First-principles data

Q: What does RPA@r2SCAN give for gallium monoxide (GaO) (#139)?
A: The E_form is -1.73 eV atom⁻¹.